Simulation summary

orthorhombic Rb2Li4SbBi (Pmm2), neutral Rb vacancy defect (site 2 of 2), 32-site supercell by BEEF-vdW (remark: doubtful) => net spin moment of the cell 0.483 μB, largest spin moment on one atom 0.042 μB
4H-SnS2, Cr dopant on a Sn site, 1 out of 8 by r2SCAN+rVV10 (remark: doubtful: the moment doesn't fit the electron count, so bands are partly filled on this k-mesh) => net spin moment of the cell 2.435 μB, largest spin moment on one atom 2.778 μB
tetragonal Pd9Cr2Sc (P4/mmm), neutral Pd vacancy defect (site 1 of 4), 48-site supercell by r2SCAN (remark: not the ground state; doubtful) => net spin moment of the cell 25.95 μB
Ga6As5Sb (P3m1), neutral As vacancy (site 2 of 5), 36-atom cell by r2SCAN (remark: doubtful) => net spin moment of the cell 0.500 μB, largest spin moment on one atom 0.064 μB
rhombohedral Sb4S3SeTe2 (R3m), I dopant on a S site (site 2 of 3), x_I = 16.7% by LDA (remark: doubtful) => net spin moment of the cell 0.365 μB, largest spin moment on one atom 0.104 μB
Rb2SiH5F (I4mm), neutral Rb vacancy, 36-atom cell by AM05 (remark: doubtful: the moment doesn't fit the electron count, so bands are partly filled on this k-mesh) => net spin moment of the cell 0.815 μB, largest spin moment on one atom 0.033 μB
InAl3P2As2 (P3m1), neutral As vacancy (next to 4 Al), 32-atom cell by PBEsol (remark: doubtful: the moment doesn't fit the electron count, so bands are partly filled on this k-mesh) => net spin moment of the cell 0.778 μB, largest spin moment on one atom 0.065 μB
laitakarite (Bi4Se3), Cr dopant on a Bi site (6-fold site), 1 out of 16 by SCAN0 (remark: doubtful: the k-mesh, or the interpolation on it, may be too coarse) => net spin moment of the cell 3.007 μB
cubic SnHfMg4O8 (F-43m), Sb dopant on a Sn site, 1 out of 4 by MS-PBEl => net spin moment of the cell 0.926 μB, largest spin moment on one atom 0.153 μB
rhombohedral FeLaCa2O6 (R-3), neutral interstitial H, 40-site supercell by r2SCAN+rVV10 (remark: not the ground state) => net spin moment of the cell 13 μB, largest spin moment on one atom 3.170 μB
Mg6FeO8 (Fm-3m), F substituting for O (5-fold site), 1 in 16 by HSE06 => net spin moment of the cell 7 μB, largest spin moment on one atom 4.123 μB
WAg2Se4, Nb dopant on a W site in a sheet, 1 out of 4 by r2SCAN+rVV10 (remark: doubtful) => net spin moment of the cell 0.500 μB, largest spin moment on one atom 0.051 μB
orthorhombic MgGeN2, Ag dopant on a Mg site, 1 out of 8 by mBEEF => net spin moment of the cell 1 μB, largest spin moment on one atom 0.288 μB
orthorhombic ZnCdS2 (Pmm2), As dopant on a S site (next to 4 Cd), 1 out of 12 by PBEsol (remark: doubtful) => net spin moment of the cell 0.224 μB, largest spin moment on one atom 0.049 μB
YInO3 (P63cm), Ni substituting for In, 1 in 6 by r2SCAN+rVV10 => net spin moment of the cell 3 μB, largest spin moment on one atom 1.991 μB
tungstenite (WS2) (P63/mmc), Pb dopant on a W site, 1 out of 8 by rVV10 (remark: doubtful: the moment doesn't fit the electron count, so bands are partly filled on this k-mesh) => net spin moment of the cell 1.036 μB, largest spin moment on one atom 0.172 μB
pyrite-type SiN2, B dopant on a N site, 1 out of 16 by mBJ => net spin moment of the cell 2 μB, largest spin moment on one atom 0.568 μB
K5LiSb2 (R-3m), Mg substituting for Li, 1 in 4 by HSE12 (remark: doubtful) => net spin moment of the cell 1 μB
delafossite AlAgO2 (R-3m), Hg dopant on an Al site, 1 out of 7 by r2SCAN+D4 => net spin moment of the cell 1 μB, largest spin moment on one atom 0.153 μB
NaCaLaF6 (P3), neutral F vacancy (next to 1 Ca, 8 F, 2 La and 1 Na), 27-atom cell by r2SCAN => net spin moment of the cell 1 μB, largest spin moment on one atom 0.087 μB
monoclinic TaCoBaO5 (C2/c), neutral Co vacancy defect, 32-site supercell by r2SCAN => net spin moment of the cell 15 μB, largest spin moment on one atom 3.072 μB
monoclinic ZnAg2SiO4 (Pc), Ru dopant on an Ag site (site 2 of 2), x_Ru = 25% by MGGAC => net spin moment of the cell 3 μB, largest spin moment on one atom 2.758 μB
cubic TiCs2F6 (Fm-3m), Sb dopant on a Ti site, 1 out of 4 by r2SCAN+D3(BJ) => net spin moment of the cell 1 μB, largest spin moment on one atom 0.225 μB
monoclinic Al3In3P5Sb (Cm), neutral P vacancy defect (site 4 of 5), 36-site supercell by r2SCAN (remark: doubtful) => net spin moment of the cell 0.250 μB, largest spin moment on one atom 0.027 μB
monoclinic SiO2 (C2/m), Br dopant on an O site (site 4 of 8), 1 out of 24 by vdW-DF2 => net spin moment of the cell 1.001 μB, largest spin moment on one atom 0.254 μB
akimotoite (MgSiO3) (R-3), Cr dopant on a Si site, 1 out of 8 by PBEsol+U => net spin moment of the cell 2 μB, largest spin moment on one atom 2.171 μB
Rb2NiBr4Cl2 (I4/mmm), Co substituting for Ni, 1 in 4 by r2SCAN+rVV10 => net spin moment of the cell 1.053 μB, largest spin moment on one atom 1.099 μB
tetragonal Al2ZnTe4 (P-42m), Ga dopant on a Zn site, 1 out of 4 by HISS (remark: doubtful) => net spin moment of the cell 0.500 μB, largest spin moment on one atom 0.125 μB
GdWO4Cl (C2/m), Br substituting for Cl, 1 in 4 by PBEsol => net spin moment of the cell 28 μB, largest spin moment on one atom 6.875 μB
2H-MoTe2, Sc dopant on a Mo site, 1 out of 8 by optB88-vdW (remark: doubtful: the moment doesn't fit the electron count, so bands are partly filled on this k-mesh) => net spin moment of the cell 0.591 μB, largest spin moment on one atom 0.122 μB
tetragonal CrLiKO4 (I-4), Ta dopant on a Cr site, 1 out of 4 by HSE06 => net spin moment of the cell 1 μB
tetragonal VMgO2 (I41/amd), Ca dopant on a Mg site, 1 out of 8 by PBEsol+U => net spin moment of the cell 0.000 μB, largest spin moment on one atom 2.663 μB